First-principles data

* (100) silicon with a 2×1 dimer reconstruction and every dimer atom singly Cl-terminated, etch step (*Si)2(*SiCl)Si• + CF4(g) → (*Si)2(*SiCl)SiF + CF3(g) (the dangling bond taking F from CF4), 1.18 nm² supercell: r²SCAN+rVV10 ZPE correction to the activation energy from the adsorbed state -0.07 eV, ZPE(TS) − ZPE(separated reactants) -0.06 eV, ZPE correction to E_ads (before reaction) 0.01 eV, ΔZPE of reaction (isolated reactants to isolated products) -0.05 eV
* α-cristobalite SiO2(101) surface with 4.9 single silanols/nm², etch step (*O)3SnF + H2O(g) → (*O)2SnF(OH)···*OH (H2O adding across the Sn-O back bond; Sn in place of the reacting Si atom), 1.63 nm² supercell: r²SCAN+rVV10 ZPE correction to the activation energy from the adsorbed state -0.12 eV, ZPE(TS) − ZPE(separated reactants) 0.00 eV, ZPE correction to E_ads (before reaction) 0.13 eV, zero-point energy difference, product minus isolated reactants 0.10 eV